According to r2SCAN, a dilute solid solution of phosphorus in Mn₃Pd₅ (Cmmm) (remark: it replaces Mn) has a solution energy at the solubility limit of 0.71 eV and a volume change ΔV of -3.0 Å³ per solute atom.
According to r2SCAN, a dilute solid solution of calcium in Ag₂BaSn₂ (I4/mmm) (remark: it replaces Ba) has a solution energy at the solubility limit of 0.39 eV and a volume change ΔV of -11.4 Å³ per solute atom.
At the r2SCAN level, a dilute solid solution of strontium in SSb₃Zr₅ (P6₃/mcm) (remark: it replaces Zr) shows a solution energy at the solubility limit of 1.59 eV and a volume change ΔV of 14.0 Å³ per solute atom.
According to r2SCAN, a dilute solid solution of chromium in GeLiTb (P6̄2m) (remark: it replaces Li; 4f moments left out) has a solution energy at the solubility limit of 0.18 eV, a volume change ΔV of 0.5 Å³ per solute atom and a magnetic moment of the solute atom of 3.7 Bohr magnetons.
At the r2SCAN level, a dilute solid solution of sulfur in Nb₅Se₄ (I4/m) (remark: it replaces Se) shows a solution energy at the solubility limit of 0.11 eV and a volume change ΔV of -2.9 Å³ per solute atom.
At the r2SCAN level, a dilute solid solution of zirconium in hexagonal GaMnPt (remark: it replaces Mn) shows a solution energy at the solubility limit of 0.53 eV and a volume change ΔV of 7.4 Å³ per solute atom.
At the r2SCAN level, a dilute solid solution of iridium in GeTa₃ (I4̄) (remark: it replaces Ge) shows a solution energy at the solubility limit of 1.09 eV and a volume change ΔV of 2.1 Å³ per solute atom.
At the r2SCAN level, a dilute Al solute in ErMnNi4 (F-43m) (remark: it replaces Mn) shows a solution energy at the solubility limit of 0.34 eV and a volume change ΔV of -0.8 Å³ per solute atom.
According to r2SCAN, a dilute solid solution of palladium in C₆Hf₅Ta (C2/m) (remark: it replaces C) has a solution energy at the solubility limit of 3.63 eV and a volume change ΔV of 14.0 Å³ per solute atom.
At the r2SCAN level, a dilute solid solution of arsenic in ordered TiGe₀.₇₅Si₀.₂₅ (P2₁/m) (remark: it replaces Ge) shows a solution energy at the solubility limit of 0.65 eV and a volume change ΔV of 0.2 Å³ per solute atom.
At the r2SCAN level, dilute Ca(Nb) in NbS (niobium(II) sulfide) (P6̄m2) shows a solution energy at the solubility limit of 1.52 eV and a volume change ΔV of 9.3 Å³ per solute atom.
At the r2SCAN level, a dilute vanadium-for-iron substitution in tetragonal iron hemiboride shows a solution energy at the solubility limit of 1.02 eV, a volume change ΔV of 1.0 Å³ per solute atom and a magnetic moment of the solute atom of -0.5 Bohr magnetons.
According to r2SCAN, a dilute solid solution of iridium in ε-tungsten hemicarbide (remark: it replaces W) has a solution energy at the solubility limit of 1.70 eV and a volume change ΔV of 0.1 Å³ per solute atom.
At the r2SCAN level, a dilute Ru solute in Co2B (I4/mcm) (remark: it replaces Co) shows a solution energy at the solubility limit of 0.65 eV, a volume change ΔV of 4.4 Å³ per solute atom and a magnetic moment of the solute atom of 0.5 Bohr magnetons.
According to r2SCAN, a dilute solid solution of gold in ThSi2-type yttrium disilicide (remark: it replaces Si) has a solution energy at the solubility limit of -0.64 eV, a volume change ΔV of 2.2 Å³ per solute atom and a strongest solute–vacancy binding energy among neighboring sites of -0.59 eV.
At the r2SCAN level, a dilute Fe solute in CaPd2P2 (I4/mmm) (remark: it replaces Pd) shows a solution energy at the solubility limit of 0.41 eV, a volume change ΔV of -3.8 Å³ per solute atom and a magnetic moment of the solute atom of 2.4 Bohr magnetons.
At the r2SCAN level, a dilute B solute on Ge's site in Cr5Ge3 (I4/mcm) shows a solution energy at the solubility limit of 1.25 eV and a volume change ΔV of -16.1 Å³ per solute atom.
At the r2SCAN level, a dilute solid solution of aluminum in B₆Ta₅ (Cmmm) (remark: it replaces Ta) shows a solution energy at the solubility limit of 0.84 eV and a volume change ΔV of -2.6 Å³ per solute atom.
At the r2SCAN level, a dilute solid solution of tin in Cu₇Mn (Fm3̄m) (remark: it replaces Mn) shows a solution energy at the solubility limit of 0.21 eV and a volume change ΔV of 7.0 Å³ per solute atom.
According to r2SCAN, a dilute solid solution of vanadium in CoGaZr (P6̄2m) (remark: it replaces Ga) has a solution energy at the solubility limit of 0.38 eV, a volume change ΔV of 1.2 Å³ per solute atom and a magnetic moment of the solute atom of -0.7 Bohr magnetons.
At the r2SCAN level, a dilute solid solution of aluminum in C14 Laves phase Fe₂Ta (remark: it replaces Fe) shows a solution energy at the solubility limit of 0.13 eV and a volume change ΔV of 0.3 Å³ per solute atom.
At the r2SCAN level, a dilute Al solute in Pt5Se4 (P21/c) (remark: it replaces Pt) shows a solution energy at the solubility limit of 1.24 eV and a volume change ΔV of 1.2 Å³ per solute atom.
At the r2SCAN level, a dilute Sb solute in antiperovskite Mn3CuN (Pm-3m) (remark: it replaces Cu) shows a solution energy at the solubility limit of 0.56 eV, a volume change ΔV of 10.6 Å³ per solute atom and a magnetic moment of the solute atom of -0.1 Bohr magnetons.
According to r2SCAN, a dilute solid solution of zirconium in half-Heusler NiSbZn (remark: it replaces Zn) has a solution energy at the solubility limit of 0.41 eV and a volume change ΔV of 9.5 Å³ per solute atom.